* CHC* → C2* + H* on the Si-terminated (10-11) surface of hexagonal MoSi2: rev-vdW-DF2 (remark: not checked against measurements) energy change of the surface reaction, each species adsorbed on its own 1.01 eV
* COOH* → CO* + OH* on the N-terminated ε-TaN(10-11) surface: r2SCAN+rVV10//rev-vdW-DF2 (remark: not checked against measurements) energy change of the surface reaction, each species adsorbed on its own -1.00 eV
* hydrogen transfer to the surface (AlH(CH3)2* → Al(CH3)2* + H*) on θ-CuAl2(001) with Al termination and an initial Cu adatom density of 21.9 nm⁻², 1.46 nm² cell: rev-vdW-DF2 (remark: this method puts whole depositions too far uphill; the surface itself rearranges; the layer rearranges into a lower form than its reference; it may split as it lands; an adsorbed state may be short-lived; the layer has a lower arrangement that the search missed; the layer is metastable; the products may have a lower form, or attract) energy change of the surface reaction, each species adsorbed on its own 0.88 eV
* reaction cyclo[C(CH3)(O)CHCHCHCH]* → (MeCp)* + O* on Rh(211): r2SCAN+rVV10//rev-vdW-DF2 (remark: not checked against measurements; the slab's lower magnetic state isn't used) energy change of the surface reaction, each species adsorbed on its own -0.91 eV
* reaction Mo(cyclo[C(CHCH3)CHCHCHCHCH])(PhEt)* → Mo(PhEt)* + cyclo[C(CHCH3)CHCHCHCHCH]* on Mo(110), PhEt: ethylbenzene: optB88-vdW//rev-vdW-DF2 (remark: this method puts whole depositions too far uphill) energy change of the surface reaction, each species adsorbed on its own -0.59 eV
* clean ruthenium (0001) surface, reaction [C5H9O2]* + Ru(tmm)(CO)3 → [C5H9O2]Ru(tmm)(CO)2* + CO (Ru(tmm)(CO)3 = tricarbonyl(trimethylenemethane)ruthenium) at a full inhibitor layer of pivalic acid (bound by tBuCOOH → C5H9O2* + ½ H2; 3.8 per nm²), less one molecule per cell,, 1.57 nm² cell: rev-vdW-DF2//r2SCAN+rVV10 (remark: not checked against measurements; the separated products may be too high) ΔE_rxn (separated reactants → separated products) 1.12 eV
* elementary step Ti(CH3)F3* + H* ⟶ TiF3* + CH4* on Al-terminated γ-phase TiAl(110): rev-vdW-DF2 (remark: this method puts whole depositions too far uphill) energy change of the surface reaction, each species adsorbed on its own 0.55 eV
* reaction Rh(acac)3* → Rh(CH3C(O)CHC(CH2)O)(acac)2* + H* on Si-terminated MnP-type RhSi(011) (axes b < a < c), acac: acetylacetonate: optB88-vdW//rev-vdW-DF2 (remark: this method puts whole depositions too far uphill) energy change of the surface reaction, each species adsorbed on its own -2.23 eV